Calculated properties

Within HSE, orthorhombic barium cadmium oxide BaCdO₂ (Pnma, No. 62) is found to have a calculated band-gap energy of 2.26 eV.

Hf5Ti3N (P63/mcm) (no spin) was studied in r²SCAN, where its mass density equals 10.52 g/cm^3, its cohesive energy equals 5.83 eV atom⁻¹ and its total density of states (TDOS) at EF equals 1.195 per eV per atom.

Within optB86b-vdW, trigonal Se1 Te1 Ti1 (P3m1, No. 156) is found to have an exfoliation energy of 26.7 meV/Å².

Within HSE, tetragonal magnesium cadmium zinc sulfide MgCd₂ZnS₄ (I4̄2m, No. 121) is found to have a calculated minimum vertical gap between the valence and conduction bands of 2.91 eV.

Within r2SCAN+rVV10, the (211) surface of cubic intermetallic CaIn₃ (Pm3̄m, No. 221) is found to have a surface formation energy of 0.81 J m-2.

Within r²SCAN, trigonal barium cadmium niobate (Ba₃CdNb₂O₉) (P3̄m1, No. 164) is found to have a formation energy E_f of the most favorable swap defect between two different elements of 1.54 eV.

Within r2SCAN+rVV10, cubic intermetallic Hf₂OsIr (Fm3̄m, No. 225) is found to have a ΔHf of -0.82 eV atom⁻¹.

α-RbN3 (I4/mcm) was studied in HSEsol, where its volume equals 18.2 Å³/atom.